DFT results

Formula  Symmetry  System  Functional  Remark  Result
Co₂Fe₉Pt  P4/mmm  nickel at the cobalt position, 1 of 4 replaced  GGA-PBEsol  -  density of states within about 0.4 eV of the Fermi level 0.834 states/eV per atom; spin polarisation near the Fermi level -26.31 %; net spin moment of the cell 53.37 μB; largest spin moment on one atom 2.732 μB
Ru₆Ti₅W  Immm  -  HISS  -  volume 14.2 Å³ per atom
O₈Sr₂Zr₃  C2/m  (110) facet, 11.2 Å thin film  DFT-LDA  -  ionization potential 5.55 eV
D0c AlPt₃  -  niobium at the aluminum position, 25% Nb-doped  N12  doubtful: the cell's symmetry or starting geometry may have kept it from a lower structure  density of states within about 0.4 eV of the Fermi level 0.502 states/eV per atom